{"compound": "B6 Li1 Nb2(10-11) slab", "space_group": "P6/mmm", "method": "r²SCAN+rVV10", "work function Φ [eV]": 4.4}
{"compound": "Cu2TeS2", "space_group": "C2/m", "system": "(001) surface", "method": "r²SCAN+rVV10", "work function Φ [eV]": 3.9}
{"compound": "C1 I3 Th2(20-1) slab", "space_group": "C2/m", "method": "r2SCAN", "work function Φ [eV]": 3.5}
{"compound": "In3 N2 Sc7(010) slab", "space_group": "Cmmm", "method": "r2SCAN", "work function Φ [eV]": 3.6}
{"compound": "Mg2 Pt1 Si2(110) slab", "space_group": "C2/m", "method": "r2SCAN", "work function Φ [eV]": 3.5}
{"compound": "C1 Se1 Ti3(010) slab", "space_group": "Cmcm", "method": "r2SCAN", "work function Φ [eV]": 4.3}
{"compound": "C2 Ga1 V5(001) slab", "space_group": "Immm", "method": "r2SCAN", "work function Φ [eV]": 4.5}
{"compound": "C16 Zr2Ni", "space_group": "I4/mcm", "system": "(310) surface, no spin", "method": "r2SCAN", "work function Φ [eV]": 3.6}
{"compound": "In1 Ir1 Sc2(110) slab", "space_group": "P4/mmm", "method": "r2SCAN", "work function Φ [eV]": 3.9}
{"compound": "Ce5 Hf2 O12(11-2) slab", "space_group": "C2/m", "method": "r2SCAN", "work function Φ [eV]": 3.1}
{"compound": "ScNb4C4", "space_group": "C2/m", "system": "(201) surface", "method": "r2SCAN", "work function Φ [eV]": 3.5}
{"compound": "Al2 Fe3 Si3(010) slab", "space_group": "P-1", "system": "NM calculation", "method": "r2SCAN", "work function Φ [eV]": 4.8}